DFT results

Task: estimate the DFT-HSE06 result for monoclinic Ti4Co2Al5 [P2/m].
Answer: formation energy -0.36 eV atom⁻¹

Q: What does vdW-DF-cx give for monoclinic Ba2VO4 [P2_1/c] (remark: doubtful: it includes the strain energy of another functional's geometry)?
A: The formation energy is -3.00 eV atom⁻¹.

Task: estimate the DFT-HSE06 result for trigonal In2Al2AsSb3 [P3m1] (remark: doubtful: it includes the strain energy of another functional's geometry).
Answer: formation energy -0.28 eV atom⁻¹

Q: What does SCAN+rVV10 give for CaIr2GaSi [P4/nmm] (remark: doubtful: it includes the strain energy of another functional's geometry)?
A: The formation energy is -0.91 eV atom⁻¹.